First-principles data

PdRb3H5 (space group P4/mbm, #127) by r2SCAN with HSE06 band edges (remark: only lower bounds) -> n-type doping limit below the CBM 0.32 eV
BaP4Te2 (space group Pnma, #62) by r2SCAN+rVV10 with HSE06 band edges -> n-type doping limit below the CBM 0.14 eV
K3CO3F (space group R-3c, #167) by r2SCAN with HSE06 band edges (remark: only lower bounds) -> n-type doping limit below the CBM 0.87 eV
SnCaF6 (space group Fm-3m, #225) by r2SCAN with HSE06 band edges (remark: only lower bounds) -> n-type doping limit below the CBM 1.14 eV